DFT results

Rh2HfSi (Cmcm, #63) by r2SCAN -> average volume per atom 15.1 Å³ per atom
Ti3MoNi (Cmcm, #63) by r2SCAN, for the best-conducting or the mean polarisation (remark: above a zero of ε1 at 0.96 eV that is too damped to count) -> lowest plasmon energy ħω_p (highest-conductivity or averaged polarization) 10.38 eV
Mn5Co6Si (Immm, #71) by r2SCAN+DMFT at 600 K with a fixed double counting -> relative change in resistivity for a tenfold reduction in the assumed scattering rate 3 %, DMFT-calculated S²/ρ in the PM phase at 600 K 2.7 μW/(cm K²), paramagnetic-state electron thermal conductivity at 600 K from dynamical mean-field theory 9.9 W/mK
Y2ZrN3 (C2/m, #12) by r2SCAN, for the best-conducting or the mean polarisation -> lowest plasmon energy ħω_p (highest-conductivity or averaged polarization) 2.01 eV